| Formula | System | Theory | Ionization potential [eV] |
|---|---|---|---|
| zirconium(IV) oxide (ZrO₂) | slab model of the (100) surface, about 7 Å thick, with S for the outermost O | GGA-PBE | 6.6 |